DFT results

Task: estimate the DFT-r2SCAN result for 4H-SiC (P63mc) doped with antimony to 3.0×10²¹ cm⁻³ (6.25% of the carbon sites) (ordered neutral h-site dopants, 4 Si neighbors, undoped-host lattice (r2SCAN), site sym. 3m, w/o SOC) (remark: not checked against measurements; another form is close in energy, and other methods may prefer it; the conduction band edge is ill-defined).
Answer: shift on doping of the fourth-lowest level into which the conduction band edge splits (majority spin) 0.276 eV and spectral weight of the fourth-lowest level into which the conduction band edge splits (majority spin) 27 %

Q: What does HSE06 on r²SCAN+rVV10 geometries give for 2H-MoSe2 (P63/mmc) with Br on 6.25% of the Se sites (2.0×10²¹ cm⁻³) (bulk layered crystal, periodic array of neutral dopants, at the undoped r2SCAN+rVV10 lattice, no spin-orbit coupling) (remark: not checked against measurements; its carriers are neither clearly free nor bound; the conduction band edge is ill-defined)?
A: The shift on doping of the fourth-lowest level into which the conduction band edge splits (majority spin) is 0.147 eV and the spectral weight of the fourth-lowest level into which the conduction band edge splits (majority spin) is 16 %.